DFT results

formula & space group & system & method & remark & work function [eV] \\
\hline
WPd5Cu4 & P4/mmm & (110) surface, 7.9 Å film & HSE06 & - & 4.8 \\
Ti6CoCu5 & Cmm2 & (010) surface, 19.4 Å film & r2SCAN+rVV10 & - & 4.4 \\
(110)-oriented CsCl-type YAl surface & - & 5.0 Å film & HSE06 & doubtful & 3.1 \\
(100) RhTiBaP2 surface & I-4m2, tetragonal & d_slab = 5.9 Å & BEEF-vdW & - & 4.0 \\
Pt4Ni5 & - & (100) film, about 8 Å thick ({110} on the underlying cubic axes), with Co for the outermost Ni & HSEsol & doubtful: the cells may be in different spin or electronic states, so their differences needn't come from the stated change & 4.6 \\
Ti5MoMn6 & - & (001) film, about 12 Å thick ({110} on the underlying cubic axes), with Nb for the outermost Ti & PBEsol & - & 4.6 \\
Mg2Y3Au2AgIn & Amm2 & (110) surface, 3.8 Å film & r2SCAN+D3(BJ)-ATM+SOC & - & 3.3 \\
(100)-oriented V$_3$W$_3$Mo$_2$ surface & Immm & 4.6 Å film & r2SCAN+rVV10+SOC & - & 4.3 \\